When a Be-on-Al substitution (BeAl) in alpha-alumina (space group R-3c) (charge -1, Be relaxed off the site, no free-carrier scattering, 1e20 defects/cm³) is calculated with PBEsol (partly with r²SCAN force constants) + T-matrix and Boltzmann transport (remark: the same calculation in r2SCAN missed its lab check on dopants that give free carriers), the mean phonon-defect scattering rate from the mass change alone (2 THz) is 0.034 ns⁻¹, the mean phonon-defect scattering rate from the mass change alone (3 THz) is 0.17 ns⁻¹, the mean phonon-defect scattering rate from the mass change alone (4 THz) is 0.56 ns⁻¹, the mean phonon-defect scattering rate from the mass change alone (6 THz) is 3.3 ns⁻¹, the mean phonon-defect scattering rate from the mass change alone (8 THz) is 15 ns⁻¹ and the mean phonon-defect scattering rate from the mass change alone (12 THz) is 23 ns⁻¹. When an As-on-Si substitution (AsSi) in 3C-silicon carbide (charge +1, no free-carrier scattering, 1e20 defects/cm³) is calculated with PBEsol (partly with r²SCAN force constants) + T-matrix and Boltzmann transport (remark: the same calculation in r2SCAN missed its lab check on dopants that give free carriers), the mean phonon-defect scattering rate from the mass change alone (2 THz) is 0.24 ns⁻¹, the mean phonon-defect scattering rate from the mass change alone (3 THz) is 1.6 ns⁻¹, the mean phonon-defect scattering rate from the mass change alone (4 THz) is 8.2 ns⁻¹, the mean phonon-defect scattering rate from the mass change alone (6 THz) is 160 ns⁻¹, the mean phonon-defect scattering rate from the mass change alone (8 THz) is 93 ns⁻¹ and the mean phonon-defect scattering rate from the mass change alone (12 THz) is 50 ns⁻¹. When a P-on-Al substitution (PAl) in zinc blende aluminum arsenide (space group F-43m) (neutral, 1e20 defects/cm³) is calculated with PBEsol (partly with r²SCAN force constants) + T-matrix and Boltzmann transport (remark: the same calculation in r2SCAN missed its lab check; from a small supercell, whose images affect the defect strongly; the force constants are rough), the mean phonon-defect scattering rate from the mass change alone (0.5 THz) is 5.7e-05 ns⁻¹, the mean phonon-defect scattering rate from the mass change alone (1 THz) is 0.0011 ns⁻¹, the mean phonon-defect scattering rate from the mass change alone (1.5 THz) is 0.0073 ns⁻¹, the mean phonon-defect scattering rate from the mass change alone (2 THz) is 0.046 ns⁻¹, the mean phonon-defect scattering rate from the mass change alone (3 THz) is 0.27 ns⁻¹ and the mean phonon-defect scattering rate from the mass change alone (4 THz) is 0.23 ns⁻¹. When Zr on Ga's site in zinc-blende GaP (space group F-43m) (charge +1, no free-carrier scattering, 1e20 defects/cm³) is calculated with r²SCAN + T-matrix and Boltzmann transport (remark: this method missed its lab check on dopants that give free carriers), the mean phonon-defect scattering rate from the mass change alone (0.5 THz) is 0.00088 ns⁻¹, the mean phonon-defect scattering rate from the mass change alone (1 THz) is 0.017 ns⁻¹, the mean phonon-defect scattering rate from the mass change alone (1.5 THz) is 0.12 ns⁻¹, the mean phonon-defect scattering rate from the mass change alone (2 THz) is 0.66 ns⁻¹ and the mean phonon-defect scattering rate from the mass change alone (3 THz) is 9.6 ns⁻¹. We ran r²SCAN + T-matrix and Boltzmann transport on erbium substituting for indium in zinc-blende InAs (N<sub>defect</sub> = 1E+20 cm-3, zero defect charge) (remark: this method missed its lab check; the host's gap nearly or wholly closes in this functional) and found that its mean phonon-defect scattering rate from the mass change alone (0.5 THz) is 0.015 ns⁻¹, its mean phonon-defect scattering rate from the mass change alone (1 THz) is 0.58 ns⁻¹, its mean phonon-defect scattering rate from the mass change alone (1.5 THz) is 11 ns⁻¹ and its mean phonon-defect scattering rate from the mass change alone (2 THz) is 5.4 ns⁻¹. When a P-on-Zn substitution (PZn) in indium gallium zinc oxide (ZnInGaO4) (space group R3m) (ordered model, charge +3, no free-carrier scattering, 1e20 defects/cm³) is calculated with PBEsol (partly with r²SCAN force constants) + T-matrix and Boltzmann transport (remark: the same calculation in r2SCAN missed its lab check on dopants that give free carriers; the real, disordered material conducts heat much less well), the mean phonon-defect scattering rate from the mass change alone (0.5 THz) is 0.0015 ns⁻¹, the mean phonon-defect scattering rate from the mass change alone (1 THz) is 0.025 ns⁻¹, the mean phonon-defect scattering rate from the mass change alone (1.5 THz) is 0.13 ns⁻¹, the mean phonon-defect scattering rate from the mass change alone (2 THz) is 0.51 ns⁻¹, the mean phonon-defect scattering rate from the mass change alone (3 THz) is 7.0 ns⁻¹ and the mean phonon-defect scattering rate from the mass change alone (4 THz) is 17 ns⁻¹. We ran HSE06 (partly with r²SCAN force constants) + T-matrix and Boltzmann transport on a Zn-on-In substitution (ZnIn) in wurtzite indium nitride (space group P63mc) (charge -1, no free-carrier scattering, 1e20 defects/cm³) (remark: the same calculation in r2SCAN missed its lab check on dopants that give free carriers) and found that its mean phonon-defect scattering rate from the mass change alone (0.5 THz) is 0.0033 ns⁻¹, its mean phonon-defect scattering rate from the mass change alone (1 THz) is 0.052 ns⁻¹, its mean phonon-defect scattering rate from the mass change alone (1.5 THz) is 0.26 ns⁻¹, its mean phonon-defect scattering rate from the mass change alone (2 THz) is 0.86 ns⁻¹, its mean phonon-defect scattering rate from the mass change alone (3 THz) is 9.1 ns⁻¹ and its mean phonon-defect scattering rate from the mass change alone (4 THz) is 23 ns⁻¹. When a Se-on-N substitution (SeN) in wurtzite gallium nitride (charge +1, no free-carrier scattering, 1e20 defects/cm³) is calculated with r²SCAN + T-matrix and Boltzmann transport (remark: this method missed its lab check on dopants that give free carriers), the mean phonon-defect scattering rate from the mass change alone (1 THz) is 0.040 ns⁻¹, the mean phonon-defect scattering rate from the mass change alone (1.5 THz) is 0.22 ns⁻¹, the mean phonon-defect scattering rate from the mass change alone (2 THz) is 0.76 ns⁻¹, the mean phonon-defect scattering rate from the mass change alone (3 THz) is 5.6 ns⁻¹, the mean phonon-defect scattering rate from the mass change alone (4 THz) is 29 ns⁻¹ and the mean phonon-defect scattering rate from the mass change alone (6 THz) is 13 ns⁻¹. We ran PBEsol (partly with r²SCAN force constants) + T-matrix and Boltzmann transport on a Br-on-N substitution (BrN) in wurtzite aluminum nitride (charge +2, no free-carrier scattering, 1e20 defects/cm³) (remark: the same calculation in r2SCAN missed its lab check on dopants that give free carriers) and found that its mean phonon-defect scattering rate from the mass change alone (2 THz) is 0.99 ns⁻¹, its mean phonon-defect scattering rate from the mass change alone (3 THz) is 7.2 ns⁻¹, its mean phonon-defect scattering rate from the mass change alone (4 THz) is 42 ns⁻¹, its mean phonon-defect scattering rate from the mass change alone (6 THz) is 160 ns⁻¹, its mean phonon-defect scattering rate from the mass change alone (8 THz) is 61 ns⁻¹ and its mean phonon-defect scattering rate from the mass change alone (12 THz) is 100 ns⁻¹. When substitutional Cd (CdGe) in diamond-cubic germanium (space group Fd-3m) (charge -2, no free-carrier scattering, 1e20 defects/cm³) is calculated with r²SCAN + T-matrix and Boltzmann transport (remark: this method missed its lab check on dopants that give free carriers), the mean phonon-defect scattering rate from the mass change alone (0.5 THz) is 0.0034 ns⁻¹, the mean phonon-defect scattering rate from the mass change alone (1 THz) is 0.066 ns⁻¹, the mean phonon-defect scattering rate from the mass change alone (1.5 THz) is 0.56 ns⁻¹, the mean phonon-defect scattering rate from the mass change alone (2 THz) is 5.7 ns⁻¹, the mean phonon-defect scattering rate from the mass change alone (3 THz) is 6.5 ns⁻¹ and the mean phonon-defect scattering rate from the mass change alone (4 THz) is 2.3 ns⁻¹. We ran PBEsol (partly with r²SCAN force constants) + T-matrix and Boltzmann transport on a Re-on-Si substitution (ReSi) in zinc blende Ge0.5Si0.5 (space group F-43m) (ordered model, charge -1, no free-carrier scattering, 1e20 defects/cm³) (remark: the same calculation in r2SCAN missed its lab check on dopants that give free carriers; the real, disordered material conducts heat much less well) and found that its mean phonon-defect scattering rate from the mass change alone (0.5 THz) is 0.062 ns⁻¹, its mean phonon-defect scattering rate from the mass change alone (1 THz) is 1.5 ns⁻¹, its mean phonon-defect scattering rate from the mass change alone (1.5 THz) is 21 ns⁻¹, its mean phonon-defect scattering rate from the mass change alone (2 THz) is 180 ns⁻¹, its mean phonon-defect scattering rate from the mass change alone (3 THz) is 32 ns⁻¹ and its mean phonon-defect scattering rate from the mass change alone (4 THz) is 33 ns⁻¹. We ran PBEsol (partly with r²SCAN force constants) + T-matrix and Boltzmann transport on a Ge-on-As substitution (GeAs) in ZB gallium arsenide (charge -1, no free-carrier scattering, 1e20 defects/cm³) (remark: the same calculation in r2SCAN missed its lab check on dopants that give free carriers; the change in the bonds probably reaches beyond the atoms calculated) and found that its mean phonon-defect scattering rate from the mass change alone (0.5 THz) is 1.5e-05 ns⁻¹, its mean phonon-defect scattering rate from the mass change alone (1 THz) is 0.00029 ns⁻¹, its mean phonon-defect scattering rate from the mass change alone (1.5 THz) is 0.0026 ns⁻¹, its mean phonon-defect scattering rate from the mass change alone (2 THz) is 0.018 ns⁻¹, its mean phonon-defect scattering rate from the mass change alone (3 THz) is 0.024 ns⁻¹ and its mean phonon-defect scattering rate from the mass change alone (4 THz) is 0.0096 ns⁻¹. We ran HSE06 (partly with r²SCAN force constants) + T-matrix and Boltzmann transport on substitutional Pd (PdC) in cubic diamond (carbon) (charge -1, 3 unpaired electrons, no free-carrier scattering, 1e20 defects/cm³) (remark: the same calculation in r2SCAN missed its lab check on dopants that give free carriers; leaves out scattering by the defect's spin or reorientation; from a small supercell, whose images affect the defect strongly) and found that its mean phonon-defect scattering rate from the mass change alone (4 THz) is 4.1 ns⁻¹, its mean phonon-defect scattering rate from the mass change alone (6 THz) is 56 ns⁻¹, its mean phonon-defect scattering rate from the mass change alone (8 THz) is 810 ns⁻¹, its mean phonon-defect scattering rate from the mass change alone (12 THz) is 130 ns⁻¹, its mean phonon-defect scattering rate from the mass change alone (16 THz) is 64 ns⁻¹ and its mean phonon-defect scattering rate from the mass change alone (24 THz) is 75 ns⁻¹. We ran PBEsol (partly with r²SCAN force constants) + T-matrix and Boltzmann transport on H on N's site in beta-Si3N4 (space group P63/m) (2c (on the threefold axis) N site, neutral, H relaxed off the site, 1e20 defects/cm³) (remark: the same calculation in r2SCAN missed its lab check; this method makes the pure crystal's conductivity far too high; rough, as an atom is too loosely held to be harmonic) and found that its mean phonon-defect scattering rate from the mass change alone (2 THz) is 0.031 ns⁻¹, its mean phonon-defect scattering rate from the mass change alone (3 THz) is 0.19 ns⁻¹, its mean phonon-defect scattering rate from the mass change alone (4 THz) is 0.36 ns⁻¹, its mean phonon-defect scattering rate from the mass change alone (6 THz) is 2.2 ns⁻¹, its mean phonon-defect scattering rate from the mass change alone (8 THz) is 11 ns⁻¹ and its mean phonon-defect scattering rate from the mass change alone (12 THz) is 25 ns⁻¹. We ran HSE06 (partly with r²SCAN force constants) + T-matrix and Boltzmann transport on a Ge-on-P substitution (GeP) in zinc blende indium phosphide (space group F-43m) (charge -1, no free-carrier scattering, 1e20 defects/cm³) (remark: the same calculation in r2SCAN missed its lab check on dopants that give free carriers) and found that its mean phonon-defect scattering rate from the mass change alone (0.5 THz) is 0.0061 ns⁻¹, its mean phonon-defect scattering rate from the mass change alone (1 THz) is 0.13 ns⁻¹, its mean phonon-defect scattering rate from the mass change alone (1.5 THz) is 1.3 ns⁻¹, its mean phonon-defect scattering rate from the mass change alone (2 THz) is 5.6 ns⁻¹ and its mean phonon-defect scattering rate from the mass change alone (3 THz) is 2.5 ns⁻¹. When a Cr-on-B substitution (CrB) in c-boron arsenide (neutral, 3 unpaired electrons, 1e20 defects/cm³) is calculated with r²SCAN + T-matrix and Boltzmann transport (remark: this method missed its lab check; leaves out scattering by the defect's spin or reorientation; rough, as an atom is too loosely held to be harmonic), the mean phonon-defect scattering rate from the mass change alone (1.5 THz) is 0.074 ns⁻¹, the mean phonon-defect scattering rate from the mass change alone (2 THz) is 0.26 ns⁻¹, the mean phonon-defect scattering rate from the mass change alone (3 THz) is 1.9 ns⁻¹, the mean phonon-defect scattering rate from the mass change alone (4 THz) is 13 ns⁻¹, the mean phonon-defect scattering rate from the mass change alone (6 THz) is 14 ns⁻¹ and the mean phonon-defect scattering rate from the mass change alone (8 THz) is 5.9 ns⁻¹. We ran HSE06 (partly with r²SCAN force constants) + T-matrix and Boltzmann transport on a Ni-on-B substitution (NiB) in c-boron nitride (neutral, 3 unpaired electrons, 1e20 defects/cm³) (remark: the same calculation in r2SCAN missed its lab check; leaves out scattering by the defect's spin or reorientation; from a small supercell, whose images affect the defect strongly) and found that its mean phonon-defect scattering rate from the mass change alone (3 THz) is 0.37 ns⁻¹, its mean phonon-defect scattering rate from the mass change alone (4 THz) is 1.4 ns⁻¹, its mean phonon-defect scattering rate from the mass change alone (6 THz) is 13 ns⁻¹, its mean phonon-defect scattering rate from the mass change alone (8 THz) is 130 ns⁻¹, its mean phonon-defect scattering rate from the mass change alone (12 THz) is 160 ns⁻¹ and its mean phonon-defect scattering rate from the mass change alone (16 THz) is 70 ns⁻¹. When a Zn-on-Mg substitution (ZnMg) in magnesium oxide (MgO) (space group Fm-3m) (neutral, 1e20 defects/cm³) is calculated with HSE06 (partly with r²SCAN force constants) + T-matrix and Boltzmann transport (remark: the same calculation in r2SCAN missed its lab check), the mean phonon-defect scattering rate from the mass change alone (2 THz) is 0.32 ns⁻¹, the mean phonon-defect scattering rate from the mass change alone (3 THz) is 2.4 ns⁻¹, the mean phonon-defect scattering rate from the mass change alone (4 THz) is 14 ns⁻¹, the mean phonon-defect scattering rate from the mass change alone (6 THz) is 170 ns⁻¹, the mean phonon-defect scattering rate from the mass change alone (8 THz) is 37 ns⁻¹ and the mean phonon-defect scattering rate from the mass change alone (12 THz) is 19 ns⁻¹. When a Mg-on-Ga substitution (MgGa) in beta-gallium oxide (space group C2/m) (octahedral Ga site, charge -1, no free-carrier scattering, 1e20 defects/cm³) is calculated with HSE06 (partly with r²SCAN force constants) + T-matrix and Boltzmann transport (remark: the same calculation in r2SCAN missed its lab check on dopants that give free carriers; the longest shear waves are probably too slow), the mean phonon-defect scattering rate from the mass change alone (1 THz) is 0.032 ns⁻¹. When Mg on Ga's site in zinc-blende GaSb (space group F-43m) (charge -1, no free-carrier scattering, 1e20 defects/cm³) is calculated with PBEsol (partly with r²SCAN force constants) + T-matrix and Boltzmann transport (remark: the same calculation in r2SCAN missed its lab check on dopants that give free carriers; the host's gap nearly or wholly closes in this functional), the mean phonon-defect scattering rate from the mass change alone (0.5 THz) is 0.0095 ns⁻¹, the mean phonon-defect scattering rate from the mass change alone (1 THz) is 0.22 ns⁻¹, the mean phonon-defect scattering rate from the mass change alone (1.5 THz) is 3.6 ns⁻¹, the mean phonon-defect scattering rate from the mass change alone (2 THz) is 9.4 ns⁻¹ and the mean phonon-defect scattering rate from the mass change alone (3 THz) is 1.5 ns⁻¹. We ran r²SCAN + T-matrix and Boltzmann transport on substitutional Ta (TaSi) in diamond cubic silicon (space group Fd-3m) (neutral, 1 unpaired electron, 1e20 defects/cm³) (remark: this method missed its lab check; leaves out scattering by the defect's spin or reorientation; rough, as its electronic state depends on the k-points; sensitive to a small gap between the defect's levels) and found that its mean phonon-defect scattering rate from the mass change alone (1 THz) is 1.0 ns⁻¹, its mean phonon-defect scattering rate from the mass change alone (1.5 THz) is 9.0 ns⁻¹, its mean phonon-defect scattering rate from the mass change alone (2 THz) is 88 ns⁻¹, its mean phonon-defect scattering rate from the mass change alone (3 THz) is 190 ns⁻¹, its mean phonon-defect scattering rate from the mass change alone (4 THz) is 78 ns⁻¹ and its mean phonon-defect scattering rate from the mass change alone (6 THz) is 72 ns⁻¹. When Sn on Al's site in zinc-blende AlP (space group F-43m) (charge +1, no free-carrier scattering, 1e20 defects/cm³) is calculated with PBEsol (partly with r²SCAN force constants) + T-matrix and Boltzmann transport (remark: the same calculation in r2SCAN missed its lab check on dopants that give free carriers), the mean phonon-defect scattering rate from the mass change alone (1 THz) is 0.63 ns⁻¹, the mean phonon-defect scattering rate from the mass change alone (1.5 THz) is 5.5 ns⁻¹, the mean phonon-defect scattering rate from the mass change alone (2 THz) is 50 ns⁻¹, the mean phonon-defect scattering rate from the mass change alone (3 THz) is 110 ns⁻¹, the mean phonon-defect scattering rate from the mass change alone (4 THz) is 48 ns⁻¹ and the mean phonon-defect scattering rate from the mass change alone (6 THz) is 39 ns⁻¹. We ran r²SCAN + T-matrix and Boltzmann transport on a Ca-on-Zn substitution (CaZn) in wurtzite zinc oxide (neutral, 1e20 defects/cm³) (remark: this method missed its lab check) and found that its mean phonon-defect scattering rate from the mass change alone (1.5 THz) is 0.13 ns⁻¹, its mean phonon-defect scattering rate from the mass change alone (2 THz) is 0.43 ns⁻¹, its mean phonon-defect scattering rate from the mass change alone (3 THz) is 4.9 ns⁻¹ and its mean phonon-defect scattering rate from the mass change alone (4 THz) is 12 ns⁻¹. When a Ti-on-Hf substitution (TiHf) in monoclinic hafnium oxide (neutral, 1e20 defects/cm³) is calculated with r²SCAN + T-matrix and Boltzmann transport (remark: this method missed its lab check; the host's anharmonic force constants fit less well than usual), the mean phonon-defect scattering rate from the mass change alone (1.5 THz) is 0.56 ns⁻¹, the mean phonon-defect scattering rate from the mass change alone (2 THz) is 1.8 ns⁻¹, the mean phonon-defect scattering rate from the mass change alone (3 THz) is 11 ns⁻¹, the mean phonon-defect scattering rate from the mass change alone (4 THz) is 35 ns⁻¹, the mean phonon-defect scattering rate from the mass change alone (6 THz) is 49 ns⁻¹ and the mean phonon-defect scattering rate from the mass change alone (8 THz) is 27 ns⁻¹. When a H-on-P substitution (HP) in zinc blende boron phosphide (space group F-43m) (neutral, H relaxed off the site, 1e20 defects/cm³) is calculated with PBEsol (partly with r²SCAN force constants) + T-matrix and Boltzmann transport (remark: the same calculation in r2SCAN missed its lab check; from a small supercell, whose images affect the defect strongly), the mean phonon-defect scattering rate from the mass change alone (1.5 THz) is 0.034 ns⁻¹, the mean phonon-defect scattering rate from the mass change alone (2 THz) is 0.11 ns⁻¹, the mean phonon-defect scattering rate from the mass change alone (3 THz) is 0.51 ns⁻¹, the mean phonon-defect scattering rate from the mass change alone (4 THz) is 1.6 ns⁻¹, the mean phonon-defect scattering rate from the mass change alone (6 THz) is 7.9 ns⁻¹ and the mean phonon-defect scattering rate from the mass change alone (8 THz) is 28 ns⁻¹.